First-principles data

Compound  Space group  System  Functional  Remark  E_form [eV]
AlNTi  I-4m2  neutral aluminum monovacancy (VAl), 30 atoms per supercell, pure elements as reference  PBEsol  -  1.2
Cs2Pb2STe2  C2/m  neutral antisite lead on the sulfur sublattice (PbS), 28 atoms per supercell, pure elements as reference  HSE06  doubtful: it includes the strain energy of another functional's geometry  3.2
PbPd2Sc2  P4/mbm  neutral interstitial nitrogen atom (N(i)), 30 atoms per supercell, pure elements as reference  r2SCAN  doubtful  -0.8
RhMn3Te8  -  neutral Mn vacancy in a sheet, 36-atom cell, from the pure elements  PBEsol  doubtful  1.6
La2Ni3AuAs4  P-4m2  neutral H interstitial, 30-atom cell, from the pure elements  PET-OMat-S (machine-learned potential)  -  0.3
Br6KNaSr2  R3  neutral bromine monovacancy (VBr) (site 1 of 2), 30 atoms per supercell, pure elements as reference  PET-OMat-S (machine-learned potential)  -  3.9
Co5NiPt6  Immm  neutral platinum monovacancy (VPt) (next to 6 Co, 2 Ni and 4 Pt), 36 atoms per supercell, pure elements as reference  r2SCAN  -  2.1
Co9YZr2  R3m  neutral antisite yttrium on the cobalt sublattice (YCo) (site 5 of 5), 36 atoms per supercell, pure elements as reference  r2SCAN  doubtful  2.5